Simulation summary

Formula, Symmetry, Case, Functional, Result
TlSc(SO₄)₂, "P-3m1, No. 164", -, r2SCAN+rVV10, formation energy from the elements -2.03 eV/atom
ordered Mg₀.₅Cd₀.₅SiP₂, "I-4, No. 82", -, HSE06, hole Fermi surface complexity factor (HSE06) 1.0; smallest principal hole effective mass (HSE06) 0.47 m_e; m_h* in the heaviest direction (HSE06) 0.65 m_e; smallest HSE06-calculated vertical energy distance from the hole band to the next band near the VB edge 0.16 eV; assured hole Fermi surface complexity factor (HSE06) 1.0; assured hole DOS mass m_dh calculated with the HSE06 hybrid functional 0.55 m_e
Ga₃O₃(AsO₄), "R3m, No. 160", (13-41) slab, r²SCAN, surface energy per unit area 1.44 J/m²
YAl₂Ge₂ (10-11) surface, "P-3m1, No. 164", -, r²SCAN, surface energy per unit area 0.77 J/m²